[DFT (r2SCAN)] Cu [Fm-3m, no. 225], cleavage fracture on a (111) plane decorated with Al_Cu substitutional defects, Al areal density 6.03 nm⁻², i.e. 1 per 3 in-plane primitive cells, uncharged cell, interlayer spacing 2.06 Å at the cut (remark: this method missed its lab check): change in the relaxed work of separation per Al atom (its segregation energy from the crystal to the new surface, negative if it embrittles) = -0.26 eV, relative change in the relaxed work of separation (from the pure crystal's) = -8.1 %